First-principles data

Formula; System; Theory; Remark; Electron injection barrier at the electrode from which the polarization points away [eV]; n-type Schottky barrier with polarisation pointing towards the interface [eV]; Hole SBH at the interface on the tail side of the polarization vector [eV]; Schottky barrier for holes ΦBp (P toward the contact) [eV]
short-circuited Ti/wz-AlN/Ti heterostructure with all layers (0001)-oriented; 8 cation planes thick, hcp Ti strained to fit the film, single domain; LDA on r2SCAN+rVV10 geometries; "the same calculation in HSE06 missed its lab check; the electrode is strained by up to 5.9%; an interface reacted"; 1.79; 2.75; 2.57; 1.60